Computed values

## Nb₈SnAu₃C₄ [Imm2]
PET-OMat-S (machine-learned potential) results
Hill-averaged shear modulus GH: 72.49 GPa
modulus of elasticity (Hill average): 190.4 GPa
max. Γ phonon freq. (computed cell): 643.5 cm^-1
mixing enthalpy with respect to P63/mmc Nb₂AuC and P63/mmc Nb₂SnC: -17.90 meV/atom
polycrystalline Poisson's ratio ν (Hill average): 0.313
longitudinal wave speed cL in a polycrystal: 5.150 km s⁻¹

## MgPd2Cu [P4/mmm]
hybrid DFT (HSE06) results
density of electronic states g(E) within roughly 0.4 eV on either side of the Fermi level: 0.198 states/eV per atom

## CaNbB₄ [P6/mmm]
DFT (PBEsol) results
remark: without LO-TO splitting
highest-frequency Γ mode without LO–TO splitting: 796 cm^-1

## ScNi₂P₂ (100) [I4/mmm], 7.4 Å thick film
vdW-DF-cx results
remark: doubtful: it includes the strain energy of another functional's geometry
surface energy σ: 1.90 J m⁻²

## LaRhSn₂ (001) [Cmcm], 4.6 Å thick film
HSE12 results
remark: doubtful: it includes the strain energy of another functional's geometry
surface energy σ: 1.07 J m⁻²

## YZnSbO [P4/nmm], neutral vacant antimony site, 32-atom supercell, referenced to the pure elements
N12 results
remark: doubtful: it includes the strain energy of another functional's geometry
E_f: 1.56 eV

## CuAl₂AsSe₂ [I4̄m2]
AK13 results
calculated width of the largest electronic gap close to EF: 1.745 eV
calculated gap between the highest occupied and lowest unoccupied levels: 1.745 eV

## La3RhAu [Cmcm], (110) surface, 11.7 Å film
BEEF-vdW results
density of electronic states g(E) within roughly 0.2 eV on either side of the Fermi level: 1.144 states/eV per atom

## AgCrP₂S₆ [P2/c], isolated sheet, 2-layer-thick film
DFT (r2SCAN) results
remark: not the ground state
net magnetic moment μ: 0.30 μB per atom

## TiPtNiZn [I4̄m2]
DFT (r2SCAN) results
remark: doubtful: the average over energy may be far from the value at the Fermi level itself, and can even change the other way
density of electronic states g(E) within roughly 0.2 eV on either side of the Fermi level: 0.432 states/eV per atom

## YSc₂Ni₃ (110) [P4/mmm], 9.0 Å thick film
HSE12s results
E_vac − EF: 3.28 eV

## YCoRuGe₂ (100) [I4̄m2], 6.1 Å thick film
rev-vdW-DF2 results
density of electronic states g(E) within roughly 0.2 eV on either side of the Fermi level: 0.925 states/eV per atom

## MoNiSi [Pnma]
DFT (PBEsol) results
density of electronic states g(E) within roughly 0.4 eV on either side of the Fermi level: 0.713 states/eV per atom

## LaScAu₄In₂ [R3̄m]
DFT (PBEsol) results
density of electronic states g(E) within roughly 0.4 eV on either side of the Fermi level: 0.442 states/eV per atom

## HfSiC₂ (010) [Pmc2₁], 6.2 Å thick film
DFT (r2SCAN) results
surface energy σ: 2.21 J m⁻²

## La₆CuSe₅ (010) [C2/m], 19.1 Å thick film
DFT (PBEsol) results
calculated E_gap: 0.00 eV

## La₇RuPt₄ [Cm], neutral vacant lanthanum site (site 1 of 7), supercell of 36 atoms
hybrid DFT (HSE06) results
density of electronic states g(E) within roughly 0.4 eV on either side of the Fermi level: 0.610 states/eV per atom

## HgZnCd₃STe₄ [P1]
r2SCANh results
calculated E_gap: 1.42 eV

## MgCr₆P₄ [P6̄m2], neutral chromium-on-phosphorus antisite defect (6-fold site), 33-atom supercell, referenced to the pure elements
MACE-MPA-0 (machine-learned potential) results
E_f: 2.38 eV

## TiNb₂Mo₅ [I4/mmm], chromium substituting for molybdenum (next to 2 Mo, 4 Nb and 2 Ti), doped with 5% chromium
r2SCAN+SOC results
remark: doubtful: the k-mesh, or the interpolation on it, may be too coarse
density of electronic states g(E) within roughly 0.4 eV on either side of the Fermi level: 0.782 states/eV per atom

## HfTi₂Ge₂ [P4/mbm], neutral carbon interstitial, 30-atom supercell, referenced to the pure elements
DFT (r2SCAN) results
E_f: 0.05 eV

## karrooite (MgTi₂O₅) [Cmcm], platinum substituting for titanium, 1-in-12 replacement
AM05 results
calculated width of the largest electronic gap close to EF: 1.996 eV
calculated gap between the highest occupied and lowest unoccupied levels: 1.996 eV
experimental value: undoped MgTi2O5 (Cmcm): band gap = 3.6 eV (298 K)

## BaZrO₃ (112̄0) [R3̄c], 5.9 Å thick film
DFT (r2SCAN) results
valence band maximum below the vacuum level: 4.94 eV

## AlOCl [Pca2₁], isolated sheet, 2-layer-thick film
HSE06+D3 results
calculated smallest valence-to-conduction band gap at the same k-point: 5.775 eV
directionally averaged hole effective mass (harmonic mean): 1.401 m_0

## Sr₂RuZnO₆ [C2/m], mercury substituting for zinc, 1-in-4 replacement
DFT (PBEsol) results
density of electronic states g(E) within roughly 0.4 eV on either side of the Fermi level: 0.393 states/eV per atom
spin polarisation in the vicinity of the Fermi level: 65.49 %
total spin magnetic moment of the cell: 7.999 μ_B
maximum site-projected spin moment: 1.062 μ_B

## normal spinel MgAl₂O₄, strontium substituting for magnesium, 1-in-8 replacement
DFT (LDA) results
remark: doubtful: it includes the strain energy of another functional's geometry
substitutional energy: 1.84 eV

## VPd₁₄Ga [P4/mmm], neutral vacant palladium site (site 5 of 5), 32-atom supercell, referenced to the pure elements
DFT (PBEsol) results
E_f: 1.46 eV

## NaMnSi₂O₆ (110) [C2/c], 12.6 Å thick film
DFT (PBEsol) results
maximum site-projected spin moment: 3.312 μ_B

## CrRhPtPd [P4mm]
DFT (PBEsol) results
a-axis lattice constant: 2.681 Å
lattice constant c: 7.606 Å

## Ba₂ZrSnO₆ [Fm3̄m]
DFT (r2SCAN) results
average volume per atom: 14.5 Å³/atom

## SrPd₄Bi₂ (001) [P4₂/mnm], 10.9 Å thick film
DFT (r2SCAN) results
density of electronic states g(E) within roughly 0.2 eV on either side of the Fermi level: 0.618 states/eV per atom

## La2PdO2 [I4/mmm], (100) surface, 3.9 Å film
AM05 results
valence band maximum below the vacuum level: 3.35 eV